{"formula": "Al3InPAs3", "sg": "Pmm2", "case": "under uniaxial strain of -1.6% in the [001] direction", "xc": "DD-RSH-CAM", "calculated smallest direct gap [eV]": 1.996}